Simulation summary

Crystal  Case  Method  Remark  Harmonic free energy of adsorption at 10 Pa (200 °C) [eV]  Harmonic free energy of adsorption at 10 Pa (300 °C) [eV]  Harmonic free energy of adsorption at 10 Pa (400 °C) [eV]
molecularly adsorbed H(acac) on Ru(0001)  Hacac: acetylacetone (enol)  r2SCAN+rVV10//rev-vdW-DF2  the same calculation in rev-vdW-DF2 missed its lab check on binding energies  -0.69  -0.37  -0.06
cyclo-CH2CH2CH2CH2CH2CH2CH2CH2 adsorption structure on Cu(111)  -  r2SCAN+rVV10//rev-vdW-DF2  the same calculation in rev-vdW-DF2 missed its lab check on binding energies  0.40  0.64  0.88
CH(CH2CH3)CH2CH2CH2CH2 ring adsorbed on Al/Co-terminated CoAl(110)  -  r2SCAN+rVV10//rev-vdW-DF2  the same calculation in rev-vdW-DF2 missed its lab check on binding energies; the slab's lower magnetic state isn't used  0.40  0.67  0.93
SiCl4 adsorbed on Mo(110)  -  rev-vdW-DF2  this method missed its lab check on binding energies  0.51  0.75  0.98
Al(CH3CH(CH2)CH3)Cl2(ads) on NiAl(110) terminated by a mixed Al/Ni layer  -  r2SCAN+rVV10//rev-vdW-DF2  the same calculation in rev-vdW-DF2 missed its lab check on binding energies  -0.53  -0.25  0.03
Si2H6(ads) on IrSi(011) (b < a < c setting) with outermost Si layer  -  optB88-vdW//rev-vdW-DF2  the same calculation in rev-vdW-DF2 missed its lab check on binding energies; some starts fell apart, so it may be short-lived  0.64  0.87  1.09
Al(C2H5)Cl2 on the Al/Rh-terminated (110) surface of RhAl  -  rev-vdW-DF2  this method missed its lab check on binding energies  -0.62  -0.36  -0.10
CH3Cl adsorbed on Ni-terminated δ-Ni2Si(100) (axes b < a < c)  -  rev-vdW-DF2  this method missed its lab check on binding energies  0.32  0.54  0.75
C2H2(ads) on PtSi(011) (b < a < c setting) with outermost Si layer  -  r2SCAN+rVV10//rev-vdW-DF2  the same calculation in rev-vdW-DF2 missed its lab check on binding energies  -1.33  -1.08  -0.83
CH3NCH2* on Ir(111)  -  RPBE//rev-vdW-DF2  the same calculation in rev-vdW-DF2 missed its lab check on binding energies  0.57  0.86  1.14
CH3NH2 adsorbed on Si-terminated tetragonal MoSi2(112)  -  optB88-vdW//rev-vdW-DF2  the same calculation in rev-vdW-DF2 missed its lab check on binding energies  0.02  0.26  0.50
Al(C2H5)3* on Al-terminated θ-CuAl2(001)  -  rev-vdW-DF2  this method missed its lab check on binding energies  0.15  0.43  0.71
CH3CH2CH2CH3/C54-TiSi2(111) (Si-terminated)  -  optB88-vdW//rev-vdW-DF2  the same calculation in rev-vdW-DF2 missed its lab check on binding energies  0.64  0.86  1.07
CH3 on the Al/Ir-terminated (110) surface of IrAl  -  optB88-vdW//rev-vdW-DF2  the same calculation in rev-vdW-DF2 missed its lab check on binding energies  -0.81  -0.59  -0.37
HN(CH3)2 on the Co/Si-terminated (110) surface of CoSi2  -  r2SCAN+rVV10//rev-vdW-DF2  the same calculation in rev-vdW-DF2 missed its lab check on binding energies  -0.03  0.23  0.48
CH3I adsorbate on Si-terminated RhSi(011) with the MnP structure (lattice axes b < a < c)  -  r2SCAN+rVV10//rev-vdW-DF2  the same calculation in rev-vdW-DF2 missed its lab check on binding energies  0.36  0.58  0.79
CH3NCH2* on Co(0001)  -  optB88-vdW//rev-vdW-DF2  the same calculation in rev-vdW-DF2 missed its lab check on binding energies  -0.08  0.19  0.46
AlCpCl2 adsorbed on Al-terminated γ-TiAl(110)  -  RPBE//rev-vdW-DF2  the same calculation in rev-vdW-DF2 missed its lab check on binding energies  0.53  0.80  1.07
CoI2 adsorbed on Co/Si-terminated CoSi(100)  -  r2SCAN+rVV10//rev-vdW-DF2  the same calculation in rev-vdW-DF2 missed its lab check on binding energies; the slab's lower magnetic state isn't used  -2.58  -2.29  -2.01
cyclo[CH2CH2CH2CHCH] adsorbed on Ni/Si-terminated NiSi(010) (axes b < a < c)  -  RPBE//rev-vdW-DF2  the same calculation in rev-vdW-DF2 missed its lab check on binding energies  0.57  0.85  1.13
adsorbed AlH(CH3)Br on Al-terminated Al3Ta(110)  -  r2SCAN+rVV10//rev-vdW-DF2  the same calculation in rev-vdW-DF2 missed its lab check on binding energies  -0.89  -0.62  -0.35
CH3NCH2 adsorbed on Mo/N-terminated β-Mo2N(001)  -  RPBE//rev-vdW-DF2  the same calculation in rev-vdW-DF2 missed its lab check on binding energies  0.05  0.33  0.60
adsorbed SiClF3 on Si-terminated Mo3Si(110)  -  optB88-vdW//rev-vdW-DF2  the same calculation in rev-vdW-DF2 missed its lab check on binding energies  0.79  1.02  1.24
adsorbed NbI5 on Si-terminated NbSi2(10-12)  -  RPBE//rev-vdW-DF2  the same calculation in rev-vdW-DF2 missed its lab check on binding energies; some starts fell apart, so it may be short-lived  -0.07  0.22  0.51
cyclo[C(CH2)CHCHCHCH] adsorbed on Rh(111)  -  rev-vdW-DF2  this method missed its lab check on binding energies  -2.28  -1.99  -1.70
CH3CH(CH3)OH* on W(110)  -  r2SCAN+rVV10//rev-vdW-DF2  the same calculation in rev-vdW-DF2 missed its lab check on binding energies  0.02  0.27  0.51
adsorbed CH3CCH on Al-terminated Al3Ti(110)  -  RPBE//rev-vdW-DF2  the same calculation in rev-vdW-DF2 missed its lab check on binding energies  0.22  0.49  0.76
molecularly adsorbed H(acac) on Pt(111)  Hacac: acetylacetone (enol)  optB88-vdW//rev-vdW-DF2  the same calculation in rev-vdW-DF2 missed its lab check on binding energies  0.27  0.57  0.88
CH3(ads) on nitrogen-terminated ε-TaN(10-11)  -  optB88-vdW//rev-vdW-DF2  the same calculation in rev-vdW-DF2 missed its lab check on binding energies  -1.59  -1.36  -1.13
adsorbed CH3 on Si-terminated Mo5Si3(110)  -  RPBE//rev-vdW-DF2  the same calculation in rev-vdW-DF2 missed its lab check on binding energies  -0.51  -0.26  -0.02
dmbd adsorbed on Al-terminated RuAl(100)  dmbd: 2,3-dimethylbutadiene  optB88-vdW//rev-vdW-DF2  the same calculation in rev-vdW-DF2 missed its lab check on binding energies  -0.74  -0.45  -0.17
cyclo[C(CH2CH3)(SiCl3)CHCHCHCH]* on Si-terminated NiSi2(111)  -  rev-vdW-DF2  this method missed its lab check on binding energies  0.56  0.87  1.17